Computed values

ScZr2In (I4/mmm), (100) surface by r2SCAN => work function 3.6 eV
PaSc$_{3}$Os$_{4}$ (P4/mmm), (3 1 2) face by r2SCAN => work function 3.5 eV
Hf2TaMn3 (P-3m1), (0001) surface by r2SCAN => work function 3.5 eV
Sc6TcBi2 (P-62m), (10-10) surface by r2SCAN => work function 3.2 eV
Sc$_{5}$MgIn$_{3}$ (P6$_{3}$/mcm), (10-10) face by r2SCAN => work function 4.0 eV
ruthenarsenite (ruthenium arsenide), (0 1 3) face by r2SCAN => work function 5.0 eV
W5Si3 (I4/mcm), (112) surface by r2SCAN => work function 4.4 eV
BaIrIn$_{4}$ (Pmma), (0 1 2) face by r2SCAN => work function 3.6 eV
Ru$_{3}$Si$_{7}$ (Im-3m), (1 1 0) face by PBEsol => work function 4.6 eV
Zr$_{4}$C$_{2}$O (C2/m), (0 0 1) face by r2SCAN => work function 3.5 eV
Zr4TiN5 (R-3m), (10-17) surface by r2SCAN => work function 2.8 eV
BaZn$_{2}$Sn$_{2}$ (P4/nmm), (1 0 0) face by r2SCAN => work function 3.5 eV